Calculated properties

r2SCAN+rVV10 run on Bi2Te3 (0001) on top of MoO3 (100) finished: ideal work of separation = 0.237 J m-2, shortest interatomic distance across the interface = 3.28 angstrom, interface dipole potential step ΔV = -1.27 eV